Calculated properties

At the MACE-MPA-0 (machine-learned potential) level, TaNb4N5 (space group C2/m) shows a V/N of 11.1 A^3/atom.